Crystal  Symmetry  Case  Functional  Density of states within about 0.4 eV of the Fermi level [states/eV per atom]
Hf8C5N3  R-3m, no. 166  neutral V_Hf defect (next to 4 C and 2 N), calculated in a cell of 32 atoms  HISS  0.090